SiGe (F-43m) with P on 3.12% of the Si sites (7.3×10²⁰ cm⁻³) (ordered alloy, periodic array of neutral dopants, at the undoped r2SCAN lattice, no spin-orbit coupling) was studied in r2SCAN (remark: not checked against measurements), where its number of free electrons donated by each dopant atom equals 1.
Within HSE06 (relaxed in HSE06), oxygen interstitial defect in amorphous In-Ga-Zn oxide of metal composition In:Ga:Zn = 5:1:3 (peroxo site, q = 0 geometry: d(O–Zn) = 2.03 Å, d(O–In) = 2.18 and 2.65 Å, d(O′–In) = 2.10 and 2.16 Å) (remark: a learned potential made the glass; not checked against measurements, and a related check on crystals missed; the RPA puts such levels lower in energy; one site in one model) is found to have a (0/2−) defect level below the bottom of the conduction band of 0.68 eV.
Within r2SCAN on r2SCAN+rVV10 geometries, a C atom (in C3H7O2; bonded to 3 H and C) of reacted EtCOOH (turned into C3H7O2 (with H from the slab, on Si)) on H:Si0.5Ge0.5(100)-(2×1) with both atoms of every dimer singly H-terminated (coverage 0.82 × 10¹⁴ cm⁻²) (remark: one random arrangement of the alloy; other products may be lower) is found to have a ground-state q_Bader(C) of -0.02 e, a Bader atomic charge q(C) in the core-hole final state, hole charge counted of -1.12 e and a number of electrons gained by the adsorbate on core-hole formation from Bader analysis, which overestimates the charge transfer of 0.09.
Within HSE06 (relaxed in HSE06), O vacancy in a-Ga2O3 (N = 180 atoms, sample 5, EF − E_CBM = 0, with respect to ½O2) (remark: a learned potential made the glass; not checked against measurements; corrected for the glass's own relaxation) is found to have an E_f at the most stable site (q = +2) of 3.19 eV and an E_f at the most stable site (q = 0) of 2.74 eV.
Within LAK on r2SCAN geometries, a Zn atom (bonded to 4 O; 3.66 Å from the defect) at an O vacancy holding one H (charge +1; as H on metal; the missing O was bonded to 1 In and 2 Zn; nearest metals Zn at 1.9 Å, In at 2.0 Å, Zn at 2.0 Å, In at 3.2 Å and Zn at 3.3 Å) in amorphous indium zinc oxide with an atomic In:Zn ratio of 1:2 (remark: such values missed their lab check; a learned potential made the glass) is found to have a ⁶⁷Zn quadrupole coupling constant (C_Q) of 31.4 MHz.
the Sn(OH)⁻ + OH channel of dissociative attachment to Sn(OH)2 in the gas phase was studied in PBE0-D3(BJ)//ωB97X-D3(BJ) (remark: not checked against measurements), where its thermodynamic threshold energy at 0 K equals 3.08 eV.
Within LAK on r2SCAN geometries, a Ga atom (neighbours O at 1.84, 1.85 and 1.87 Å; nearest metal Zn at 2.58 Å; 1.48 Å from the defect) with the most spin in its sphere at an O vacancy (charge +1; the missing O was bonded to 2 Ga and 1 Zn; nearest metals Ga at 1.5 Å, Ga at 2.0 Å, Zn at 2.1 Å, Ga at 3.3 Å and Ga at 3.4 Å) in amorphous gallium zinc oxide with an atomic Ga:Zn ratio of 1:1 (remark: a learned potential made the glass; this form is never the stable one in HSE06) is found to have a Ns↑ − Ns↓ in the atom's PAW sphere of 0.077 electrons, a np↑ − np↓ within the atomic PAW sphere of 0.113 electrons and a nd↑ − nd↓ in the atom's PAW sphere of 0.014 electrons.
Interstitial O in indium gallium zinc oxide (InGaZnO4) (space group P2/m) (Ga and Zn ordered in rows, charge -1, spin 1/2, about Cs symmetry, nucleus: In with 7 O at 2.17 to 2.36 Å, 3.94 Å from the atom with the most spin) was studied in HSE06 (remark: this charge is never the stable one; the state is in doubt; the isotropic part lacks core polarization), where its isotropic hyperfine coupling constant a_iso for ¹¹⁵In equals -81.9 MHz and its ¹¹⁵In dipolar hyperfine coupling T (A∥ = A_iso + 2T) equals 2.15 MHz.
(diisopropylamino)silane adsorbed on a full inhibitor layer of aniline (bound by aniline → C6H6N* + ½ H2; 5.4 per nm²), less one molecule per cell, on bare Cu(111) (1.48 nm² cell, gas at 10 Pa) was studied in transition-state theory on r2SCAN+rVV10 (remark: not checked against measurements; with estimated vibrations), where its log10 of the equilibrium fractional coverage by the intact molecule at 250 °C, ignoring reactions equals -10.7.
the gas-phase protolysis Mo(CH2CHCH2)Cp(CO)2 + HCOOH → Mo(CH2CHCH2)(HCOO)(CO)2 + CpH was studied in r2SCAN-D4//ωB97X-D3(BJ) (remark: the same calculation in ωB97M-V missed its lab check on activation energies; part of the path wasn't followed, so the barrier may be higher), where its activation enthalpy ΔH‡ at 298 K for the singlet pathway from isolated reactants equals 117.2 kJ mol⁻¹.
Within RPBE ΔSCF on r2SCAN+rVV10 geometries, a C atom (bonded to H and 2 N) of gaseous imidazole (isolated molecular species) is found to have a C 1s binding energy (referenced to the vacuum level, calibrated to one measured line) of 291.78 eV and a C 1s XPS peak shift in binding energy, referenced to C with 4 bonded H neighbours in CH4 vapour of 0.94 eV.
Within optB88-vdW//rev-vdW-DF2, N2H4 adsorbed on Ir(111) precovered with 1.2 (MeCp) per nm² (1.61 nm² cell) (remark: the same calculation in rev-vdW-DF2 missed its lab check on clean surfaces; the clean surface's cell may differ in width) is found to have a change in adsorption energy relative to the clean surface (positive = weaker binding) of 0.24 eV.